First-principles data

## CrCo2Zn in P4/mmm
r2SCAN meta-GGA results
mean Bader basin volume (Cr): 10.1 Å³
mean Bader basin volume (Co): 12.3 Å³
mean Bader basin volume (Zn): 11.7 Å³

## NaBaMoF6 in #149
r2SCAN+U results
electron density of states mass: 0.35 m_e
effective density of conduction states at 300 K: 5.3e+18 per cm³
distance to the next conduction band of its spin: 0.90 eV
distance to the conduction bottom of the other spin: 0.23 eV
hole density of states mass: 28 m_e
effective density of valence states at 300 K: 3.7e+21 per cm³

## LaY2Mg3Rh2Pt in Amm2
r2SCAN meta-GGA results
absorption of a small sphere in water (400 to 700 nm): 18 μm²/μm³
absorption of a small sphere in water (700 to 1350 nm): 5.1 μm²/μm³

## YFe4Ge6 in #121
r2SCAN meta-GGA results
mean Bader basin volume (Y): 14.8 Å³
mean Bader basin volume (Fe): 12.1 Å³
mean Bader basin volume (Ge): 17.7 Å³